Computed values

## GaCu2BSe4 [I-4, no. 82]
r²SCAN results
ρ: 5.626 g/cm^3
average nearest-neighbor distance: 2.211 Å
lattice constant a: 5.437 Å
c: 10.45 Å
mean separation ⟨d⟩ between gallium and its 4 closest neighbors: 2.424 Å
mean separation ⟨d⟩ between boron and its 4 closest neighbors: 2.090 Å

## AlZr2C MAX phase [P63/mmc, no. 194]
r²SCAN results
ρ: 5.284 g/cm^3
average nearest-neighbor distance: 2.486 Å
lattice constant a: 3.318 Å
c: 14.60 Å
mean distance between the zirconium site and the 3 closest atoms: 2.295 Å
measured: density = 5.3 g/cm³ (theoretical density from lattice parameters), a = 3.32, c = 14.56 Å

## CaPd2As3P [Imm2]
r²SCAN results
ρ: 5.554 g/cm^3
average nearest-neighbor distance: 2.447 Å
lattice constant a: 5.478 Å
b: 7.518 Å
c: 7.385 Å
mean separation ⟨d⟩ between phosphorus and its 4 closest neighbors: 2.332 Å

## SnS2 [P21/c, no. 14]
r2SCAN+D3(BJ) results
ρ: 3.674 g/cm^3
average nearest-neighbor distance: 2.407 Å
lattice constant a: 6.040 Å
b: 8.828 Å
c: 6.255 Å
angle between the a and c axes of the conventional cell: 97.75 °
measured: SnS2 (hexagonal, P-3m1): density = 4.51 g/cm³

## InAlGa2TeSe3 [Cm]
r2SCAN+D3(BJ) results
ρ: 4.864 g/cm^3
average nearest-neighbor distance: 2.517 Å
lattice constant a: 16.95 Å
b: 3.890 Å
c: 6.743 Å
angle between the a and c axes of the conventional cell: 97.47 °

## Pb2Zn3SiP6 [C2, no. 5]
r²SCAN results
ρ: 5.173 g/cm^3
average nearest-neighbor distance: 2.358 Å
lattice constant a: 12.46 Å
b: 5.632 Å
c: 7.923 Å
angle between the a and c axes of the conventional cell: 107.8 °

## AgAlSn [F-43m]
r²SCAN results
ρ: 6.415 g/cm^3
average nearest-neighbor distance: 2.773 Å
lattice constant a: 6.403 Å
mean distance between the silver site and the 8 closest atoms: 2.773 Å

## HgSe [C2/m, no. 12]
rVV10 results
ρ: 8.816 g/cm^3
average nearest-neighbor distance: 2.670 Å
lattice constant a: 7.492 Å
b: 4.145 Å
c: 7.058 Å
angle between the a and c axes of the conventional cell: 106.1 °
measured: HgSe (zincblende, F-43m): density = 8.24 g/cm³

## Al3NiPtIr [P4mm, no. 99]
r²SCAN results
ρ: 11.04 g/cm^3
average nearest-neighbor distance: 2.552 Å
lattice constant a: 2.943 Å
c: 9.147 Å
mean distance between the iridium site and the 8 closest atoms: 2.593 Å

## Lu2BaO4 [Cmcm, no. 63]
HSE results
ρ: 8.672 g/cm^3
average nearest-neighbor distance: 2.274 Å
lattice constant a: 3.367 Å
b: 11.11 Å
c: 11.29 Å
mean distance between the lutetium site and the 6 closest atoms: 2.273 Å

## Ga2AsP [P-4m2], 2 + 2 superlattice
r²SCAN results
ρ: 4.746 g/cm^3
average nearest-neighbor distance: 2.399 Å
lattice constant a: 3.930 Å
c: 11.11 Å
mean separation ⟨d⟩ between phosphorus and its 4 closest neighbors: 2.379 Å
mean separation ⟨d⟩ between arsenic and its 4 closest neighbors: 2.435 Å

## HfTa3CN3 [P3m1]
r²SCAN results
ρ: 14.72 g/cm^3
average nearest-neighbor distance: 2.206 Å
lattice constant a: 3.030 Å
c: 11.01 Å
mean distance between the tantalum site and the 6 closest atoms: 2.219 Å

## Cs2GeS3 [C2/m, no. 12]
r²SCAN results
ρ: 3.461 g/cm^3
average nearest-neighbor distance: 2.635 Å
lattice constant a: 13.95 Å
b: 7.254 Å
c: 10.09 Å
angle between the a and c axes of the conventional cell: 125.2 °

## SnZn4Se5 [I4/mmm, no. 139]
r²SCAN results
ρ: 6.277 g/cm^3
average nearest-neighbor distance: 2.620 Å
lattice constant a: 3.872 Å
c: 27.35 Å
mean distance between the zinc site and the 6 closest atoms: 2.726 Å

## InTl2LuCl6 [R3, no. 146]
GGA-PBEsol results
ρ: 4.722 g/cm^3
average nearest-neighbor distance: 2.739 Å
lattice constant a: 7.630 Å
mean distance between the lutetium site and the 6 closest atoms: 2.578 Å

## CsLi3Br4 [Pm-3m]
GGA-PBEsol results
ρ: 3.163 g/cm^3
average nearest-neighbor distance: 3.144 Å
lattice constant a: 6.287 Å
mean separation ⟨d⟩ between lithium and its 6 closest neighbors: 3.144 Å
mean separation ⟨d⟩ between cesium and its 6 closest neighbors: 3.144 Å

## B3 MgTe, uniaxial strain ε = -2.4% along [001]
r²SCAN results
ρ: 3.760 g/cm^3
average nearest-neighbor distance: 2.794 Å
shortest Mg nearest-neighbour distance: 2.794 Å
first-shell Mg bond distance (max.): 2.794 Å
average lateral strain: 0.954 %
measured: unstrained MgTe (wurtzite, P63mc): density = 3.86 g/cm³ (calculated (X-ray) density)

## Sc2IrZn [Fm-3m]
r²SCAN results
ρ: 8.326 g/cm^3
average nearest-neighbor distance: 2.823 Å
lattice constant a: 6.520 Å
mean distance between the zinc site and the 8 closest atoms: 2.823 Å

## SnAu4Mg [F-43m, no. 216]
r²SCAN results
ρ: 12.98 g/cm^3
average nearest-neighbor distance: 2.915 Å
lattice constant a: 7.809 Å
mean distance between the gold site and the 6 closest atoms: 2.761 Å

## InN [F-43m, no. 216], -4.5% biaxial strain parallel to (110)
r²SCAN results
ρ: 7.212 g/cm^3
average nearest-neighbor distance: 2.125 Å
shortest In nearest-neighbour distance: 2.125 Å
first-shell In bond distance (max.): 2.142 Å
(110) out-of-plane strain: 4.130 %
measured: unstrained InN (cubic, F-43m): density = 6.97 g/cm³ (X-ray)

## AgLiTi4 [P4/mmm, no. 123]
GGA-PBEsol results
ρ: 4.891 g/cm^3
average nearest-neighbor distance: 2.764 Å
lattice constant a: 2.808 Å
c: 13.19 Å
mean distance between the lithium site and the 12 closest atoms: 3.094 Å

## Zn2Be3Se5 [R3m, no. 160]
r²SCAN results
ρ: 4.729 g/cm^3
average nearest-neighbor distance: 2.284 Å
lattice constant a: 3.793 Å
c: 46.73 Å
mean distance between the selenium site and the 4 closest atoms: 2.330 Å

## Pb4Sn2SiO8 [I-4m2, no. 119]
r²SCAN results
ρ: 6.944 g/cm^3
average nearest-neighbor distance: 1.953 Å
lattice constant a: 7.401 Å
c: 10.67 Å
mean separation ⟨d⟩ between tin and its 2 closest neighbors: 2.044 Å
mean separation ⟨d⟩ between lead and its 2 closest neighbors: 2.193 Å

## AlZrSr2O6 [Fm-3m, no. 225]
r²SCAN results
ρ: 5.178 g/cm^3
average nearest-neighbor distance: 2.094 Å
lattice constant a: 7.935 Å
mean distance between the zirconium site and the 6 closest atoms: 2.073 Å